Simulation summary

Al3 Ni2 Tb1 (space group P6/mmm) by phonons alone in r2SCAN, at 300 K -> electron MFP at room temperature from r²SCAN 7.9 nm
Pd5 Sm1 Zn2 (space group I4/mmm) by phonons alone in r2SCAN, at 300 K -> electron MFP at room temperature from r²SCAN 14.6 nm